Task: estimate the PBEsol ΔSCF on r2SCAN geometries result for an O$_{i}$-H$_{i}$ pair in monoclinic InGaZnO$_4$ in P2/m, #10 (Ga and Zn ordered in rows, charge +1, on the O site with 1 Ga at 1.94 Å and 3 In at 2.21 to 2.23 Å, atom: Zn with 4 O at 1.91 to 1.99 Å, 3.6 Å from the defect) (remark: such values missed their lab check, which had only other elements).
Answer: Zn 2p core-level shift relative to the perfect crystal 0.58 eV